With r2SCAN, we obtain for the (001) surface of V6O13 (space group C2/m) (ending in 2 O over O) a moment within spheres of topmost atoms (V) of 0.41 μB.

Calculations on the (101̄0) face of ErMn₂ (space group P6₃/mmc) (Er₂Mn-terminated, with Mn beneath) with r2SCAN (remark: 4f moments left out) yield a moment within spheres of topmost atoms (Mn) of 4.05 μB.

Calculations on the (121) surface of Co4Ga (space group I4/m) (ending in Co4Ga over Co4Ga) with r2SCAN yield a moment within spheres of topmost atoms (Co) of 1.92 μB.

With r2SCAN, we obtain for the (100) face of Mn₂FeAl₃ (space group P4/mmm) (terminated by a half layer of Mn₂Fe, with 3 Al beneath) a moment within spheres of topmost atoms (Mn) of 3.89 μB and a moment within spheres of topmost atoms (Fe) of 2.87 μB.

Calculations on the (401̄) face of CrTi₂S₆ (space group C2/m) (S-terminated, with Ti beneath) with r2SCAN+rVV10 yield a moment within spheres of topmost atoms (Cr) of 2.52 μB.

With r2SCAN, we obtain for the (001) face of hollandite KV₄O₈ (KV₄O₈-terminated, with KV₄O₈ beneath) a moment within spheres of topmost atoms (V) of 0.31 μB.

With r2SCAN+rVV10, we obtain for the (101) face of AgTa₂F₁₂ (space group P1̄) (terminated by 2 F, with F beneath) a moment within spheres of topmost atoms (Ag) of 0.61 μB.

Calculations on the (111) surface of Zr2TiAl (space group Fm-3m) (ending in half a plane of Al over Zr) with r2SCAN yield a moment within spheres of topmost atoms (Ti) of 1.48 μB.

With r2SCAN+U, we obtain for the (111̄) face of WSi₂O₆ (space group C2/c) (O-terminated, with Si beneath) a moment within spheres of topmost atoms (W) of 0.84 μB.

With r2SCAN, we obtain for the (101̄0) face of trigonal chromic sulfide (Cr₃S₄-terminated, with Cr₂S₄ beneath) a moment within spheres of topmost atoms (Cr) of 2.55 μB.

With r2SCAN+U, we obtain for the (100) face of CuMnO₂ (space group C2/m) (O-terminated, with CuMn beneath) a moment within spheres of topmost atoms (Mn) of 3.30 μB.

Calculations on the (101) surface of YCoSn (space group Pnma) (ending in YSn over Y, Co and Sn) with r2SCAN yield a moment within spheres of topmost atoms (Co) of 1.67 μB.

With r2SCAN, we obtain for the (114) face of RuZn₃ (space group I4/mmm) (RuZn₃-terminated, with RuZn₃ beneath) a moment within spheres of topmost atoms (Ru) of 0.16 μB.

With r2SCAN, we obtain for the (110) surface of Ni5Pt3 (space group Cmmm) (ending in half a plane of Ni over NiPt) a moment within spheres of topmost atoms (Ni) of 1.04 μB and a moment within spheres of topmost atoms (Pt) of 0.36 μB.

Calculations on the (001) face of RbBaMnO₄ (space group Pnma) (Ba-terminated, with 2 O beneath) with r2SCAN+U yield a moment within spheres of topmost atoms (Mn) of 1.52 μB.

With r2SCAN, we obtain for the (110) face of spinel MnSc₂Se₄ (terminated by a half layer of Sc, with Se beneath) a moment within spheres of topmost atoms (Mn) of 4.31 μB.

With r2SCAN+U, we obtain for the (103) face of Gd₂NiO₄ (space group I4/mmm) (terminated by a half layer of O, with O and Gd beneath) a moment within spheres of topmost atoms (Gd) of 6.81 μB and a moment within spheres of topmost atoms (Ni) of 1.54 μB.

Calculations on the (101̄4) face of SrCo(SeO₄)₂ (space group R3̄) (O-terminated, with O and O beneath) with r2SCAN+U yield a moment within spheres of topmost atoms (Co) of 2.58 μB.

Calculations on the (010) face of alpha-cobalt(II) metavanadate (terminated by a half layer of CoV₂O₆, with CoV₂O₆ beneath) with r2SCAN+U yield a moment within spheres of topmost atoms (Co) of 2.53 μB.

With r2SCAN+U, we obtain for the (010) face of ferric niobate (FeNbO₄) (space group C2/m) (FeNbO₄-terminated, with FeNbO₄ beneath) a moment within spheres of topmost atoms (Fe) of 3.87 μB.

Calculations on the (001) face of dicalcium ruthenate (Ca₂RuO₄) (space group Pbca) (O-terminated, with Ca beneath) with r2SCAN yield a moment within spheres of topmost atoms (Ru) of 1.07 μB.

Calculations on the (210) face of cubic perovskite potassium trifluoronickelate (terminated by a half layer of KF, with NiF₂ beneath) with r2SCAN+U yield a moment within spheres of topmost atoms (Ni) of 1.66 μB.

With r2SCAN, we obtain for the (0001) face of GaVO₂ (space group R3̄m) (terminated by a half layer of Ga, with O beneath) a moment within spheres of topmost atoms (V) of 1.33 μB.

Calculations on the (103) surface of CeIr2Si2 (space group I4/mmm) (ending in Ir over Si, pattern: 1 of 2 that end so) with r2SCAN yield a moment within spheres of topmost atoms (Ce) of 0.97 μB.

With r2SCAN, we obtain for the (100) face of Cu₂GaF₆ (space group Pnnm) (terminated by 2 F, with F beneath) a moment within spheres of topmost atoms (Cu) of 0.44 μB.

Calculations on the (110) surface of FeSn2 (space group I4/mcm) (ending in half a plane of Sn over Sn) with r2SCAN yield a moment within spheres of topmost atoms (Fe) of 2.73 μB.

Calculations on the (111) surface of Y2TiVO6 (space group P21/c) (ending in 3 O over O) with r2SCAN+U yield a moment within spheres of topmost atoms (V) of 2.01 μB.

Calculations on the (001) face of hollandite KCr₄O₈ (KCr₄O₈-terminated, with KCr₄O₈ beneath) with r2SCAN yield a moment within spheres of topmost atoms (Cr) of 0.86 μB.

With r2SCAN, we obtain for the (010) face of manganese disulphide (MnS₂) (space group Pnnm) (S-terminated, with Mn beneath) a moment within spheres of topmost atoms (Mn) of 3.41 μB.

With r2SCAN, we obtain for the (311) face of gadolinium copper oxide (Gd₂CuO₄) (space group Cmce) (terminated by a half layer of O, with 2 O and Gd₂O beneath) a moment within spheres of topmost atoms (Gd) of 6.83 μB and a moment within spheres of topmost atoms (Cu) of 0.45 μB.

With r2SCAN, we obtain for the (100) face of CoCr₂Se₄ (space group C2/m) (Cr-terminated, with Se beneath) a moment within spheres of topmost atoms (Cr) of 2.82 μB and a moment within spheres of topmost atoms (Co) of 2.28 μB.

With r2SCAN, we obtain for the (0001) surface of FeNb4S8 (space group P63/mmc) (ending in half a plane of Fe over 4 S) a moment within spheres of topmost atoms (Fe) of 2.99 μB.